Computed values

- cubic GaIr2Sc in Fm-3m: GGA-PBEsol lowest optical-branch frequency at the BZ center (negative for an imaginary mode) 155.3 1/cm
- 15R-ZnS in R3m, (0001)-plane biaxial strain: +3%: r²SCAN lowest optical-branch frequency at the BZ center (negative for an imaginary mode) 50.39 1/cm
- monoclinic BiTeS in C2/m: rev-vdW-DF2 lowest optical-branch frequency at the BZ center (negative for an imaginary mode) 30.29 1/cm
- tetragonal Al4Ni3Fe in P4/mmm, (100)-plane biaxial strain: -1.2%: EAM (force field) lowest optical-branch frequency at the BZ center (negative for an imaginary mode) 92.89 1/cm
- BaAuF5 in P-1: GGA-PBEsol lowest optical-branch frequency at the BZ center (negative for an imaginary mode) -46.34 1/cm, mean high-frequency relative permittivity 2.374, mean long-wavelength refractive index 1.541
- rhombohedral ZnHgSSe in R3m, (0001)-plane biaxial strain: -1%: Stillinger-Weber (force field) lowest optical-branch frequency at the BZ center (negative for an imaginary mode) 40.64 1/cm
- Pd4AuIn in C2/m, at 3 GPa: r²SCAN lowest optical-branch frequency at the BZ center (negative for an imaginary mode) 98.29 1/cm
- TiGeAs in I4mm: r²SCAN lowest optical-branch frequency at the BZ center (negative for an imaginary mode) 125.8 1/cm
- trigonal GaCu2ScO4 in P-3m1: r²SCAN lowest optical-branch frequency at the BZ center (negative for an imaginary mode) 52.46 1/cm
- monoclinic TlRbS5 in Cm: MACE-MPA-0 (machine-learned potential) (remark: doubtful: it relaxed to a cell whose proportions differ from the given one's by over 8%) lowest optical-branch frequency at the BZ center (negative for an imaginary mode) 35.57 1/cm
- orthorhombic AgPdSrBa in Amm2, (001)-plane biaxial strain: +1%: GGA-PBEsol lowest optical-branch frequency at the BZ center (negative for an imaginary mode) 62.65 1/cm
- CoPdSn2 in P-3m1: HSE lowest optical-branch frequency at the BZ center (negative for an imaginary mode) 139.4 1/cm
- Rh4IrAl5 in P4/mmm: GGA-PBEsol lowest optical-branch frequency at the BZ center (negative for an imaginary mode) 71.92 1/cm, ρ_ph(300 K) in the ab plane 5.239 μΩ cm, c-axis resistivity due to electron-phonon scattering at 300 K 5.633 μΩ cm, total EPC strength λ 0.123, electron mean free path at 300 K 54.12 nm
- rhombohedral HgCd2Mg2Te5 in R3m: PET-OMAD-S (machine-learned potential) lowest optical-branch frequency at the BZ center (negative for an imaginary mode) 13.91 1/cm, average κ_L at 300 K 1.710 W/m·K, κ_L perpendicular to c at 300 K 1.987 W/m·K, κ_L along the c axis at 300 K 1.155 W/m·K, isotropic average of the lattice thermal conductivity tensor at 300 K in the absence of isotopic disorder 1.728 W/m·K
- rhombohedral AlBP2 in R3m, pressure: 2 GPa: GGA-PBEsol lowest optical-branch frequency at the BZ center (negative for an imaginary mode) 124.5 1/cm, average κ_L at 300 K 66.63 W/m·K, κ_L perpendicular to c at 300 K 68.55 W/m·K, κ_L along the c axis at 300 K 62.78 W/m·K, isotropic average of the lattice thermal conductivity tensor at 300 K in the absence of isotopic disorder 67.61 W/m·K
- Co3Si in Pm-3m: HSE lowest optical-branch frequency at the BZ center (negative for an imaginary mode) 188.9 1/cm